Simulation summary

Formula  System  Functional  Remark  Offset of the highest occupied level from that of the polar Pca2_1 film, aligned at the anions [eV]  ΔE$_C$ relative to the polar Pca21 film (aligned at the anions) [eV]
Sc-doped polar orthorhombic HfO$_2$ (Pca2₁) with Sc on 6.25% of cation sites and charge-compensating vacancies on 1.56% of O sites  -1% biaxial strain relative to the polar phase's (111) plane, lowest-energy orientation for this phase, one Hf$_{30}$Sc$_2$O$_{63}$ SQS cell  HSE06 on r²SCAN+rVV10 geometries  not checked against measurements  0.00  0.01
polar orthorhombic (Pca21) HfO$_2$ with Ce on 12.5% of the cation sites  -2% biaxial strain relative to the polar phase's (111) plane, lowest-energy orientation for this phase, one Hf$_{28}$Ce$_4$O$_{64}$ SQS cell  HSE06 on r²SCAN+rVV10 geometries  not checked against measurements  0.00  0.00
In-doped tetragonal (P42/nmc) ZrO$_2$ with In on 6.25% of cation sites and compensating vacancies on 1.56% of O sites  +2% biaxial strain relative to the polar phase's (111) plane, lowest-energy orientation for this phase, one Zr$_{30}$In$_2$O$_{63}$ SQS cell  HSE06 on r²SCAN+rVV10 geometries  not checked against measurements; the tetragonal cell is distorted, and is tetragonal only on average  -0.02  0.08
monoclinic (P21/c) HfO2 with Lu on 6.25% of the cation sites and compensating vacancies on 1.56% of the O sites  clamped to the polar phase's (111) plane at +2% biaxial strain, in its own lowest orientation, one quasi-random Hf30Lu2O63 cell  HSE06 on r²SCAN+rVV10 geometries  not checked against measurements  -0.18  -0.08
Be-doped polar orthorhombic ZrO$_2$ (Pca2₁) with Be on 3.12% of cation sites and charge-compensating vacancies on 1.56% of O sites  +2% biaxial strain relative to the polar phase's (111) plane, lowest-energy orientation for this phase, one Zr$_{31}$BeO$_{63}$ SQS cell  HSE06 on r²SCAN+rVV10 geometries  not checked against measurements  0.00  0.00
antipolar orthorhombic (Pbca) HfO2 with Sr on 6.25% of the cation sites and compensating vacancies on 3.12% of the O sites  clamped to the polar phase's (001) plane at 0% biaxial strain, in its own lowest orientation, one quasi-random Hf30Sr2O62 cell  HSE06 on r²SCAN+rVV10 geometries  not checked against measurements  -0.09  0.50
La-doped polar orthorhombic ZrO$_2$ (Pca2₁) with La on 6.25% of cation sites and charge-compensating vacancies on 1.56% of O sites  -1% biaxial strain relative to the polar phase's (001) plane, lowest-energy orientation for this phase, one Zr$_{30}$La$_2$O$_{63}$ SQS cell  HSE06 on r²SCAN+rVV10 geometries  not checked against measurements  0.00  0.00
HfO$_2$:Ti (6.25 cat%) in the monoclinic P21/c phase  +1% biaxial strain relative to the polar phase's (001) plane, lowest-energy orientation for this phase, one Hf$_{30}$Ti$_2$O$_{64}$ SQS cell  HSE06 on r²SCAN+rVV10 geometries  not checked against measurements  -0.03  -0.01
Er-doped tetragonal (P42/nmc) ZrO$_2$ with Er on 6.25% of cation sites and compensating vacancies on 1.56% of O sites  0% biaxial strain relative to the polar phase's (111) plane, lowest-energy orientation for this phase, one Zr$_{30}$Er$_2$O$_{63}$ SQS cell  HSE06 on r²SCAN+rVV10 geometries  not checked against measurements; 4f levels left out  -0.14  0.68
monoclinic (P21/c) Hf0.5Zr0.5O2 with Al on 6.25% of the cation sites and compensating vacancies on 1.56% of the O sites  clamped to the polar phase's (001) plane at +1% biaxial strain, in its own lowest orientation, one quasi-random Hf15Zr15Al2O63 cell  HSE06 on r²SCAN+rVV10 geometries  not checked against measurements  0.13  0.44
Pca2₁ HfO$_2$ with Y on 6.25% and Nb on 6.25% of the cation sites  0% biaxial strain relative to the polar phase's (001) plane, lowest-energy orientation for this phase, one Hf$_{28}$Y$_2$Nb$_2$O$_{64}$ SQS cell  HSE06 on r²SCAN+rVV10 geometries  not checked against measurements  0.00  0.00